Calculated properties

* amorphous In-Ga-Zn oxide (In:Ga:Zn = 4:2:3), O atom (bonded to 1 In and 2 Zn; 3.66 Å from the defect) at an O vacancy (charge +2; the missing O was bonded to 3 In; nearest metals In at 2.3 Å, In at 2.4 Å, In at 2.7 Å, Ga at 3.0 Å and Zn at 3.1 Å): LAK on r2SCAN geometries (remark: such values missed their lab check; a learned potential made the glass; includes a lasting rearrangement of the glass) C_Q(¹⁷O) 3.34 MHz
* amorphous InGaZnO4 (cooled at 270 K/ps), O atom (bonded to 2 In and 2 Zn at 2.06 to 2.21 Å), defect-free, quenched sample 6: r2SCAN meta-GGA (remark: such values missed their lab check; a learned potential made the glass) C_Q(¹⁷O) 4.62 MHz, EFG asymmetry parameter η 0.76
* amorphous indium zinc oxide with an atomic In:Zn ratio of 2:1, O atom (bonded to 3 In and 2 Zn at 2.11 to 2.32 Å), defect-free, quenched sample 1: r2SCAN meta-GGA (remark: such values missed their lab check; a learned potential made the glass; the sign means little, as η is near 1) C_Q(¹⁷O) 1.96 MHz, EFG asymmetry parameter η 0.90
* amorphous mixed oxide of indium, gallium and zinc in the atomic proportions 1:3:2, O atom (neighbours Ga at 1.83 Å (which has 3 O), Zn at 1.89 Å (4 O), Zn at 2.08 Å (4 O); 2.8 Å from the defect) at an O vacancy holding two H (charge 0; as two H on metals; the missing O was bonded to 2 Ga and 1 Zn; nearest metals Ga at 1.7 Å, Zn at 2.0 Å, Ga at 2.0 Å, Ga at 3.1 Å and In at 3.4 Å): r2SCAN meta-GGA (remark: such values missed their lab check; a learned potential made the glass) C_Q(¹⁷O) 3.56 MHz, EFG asymmetry parameter η 0.40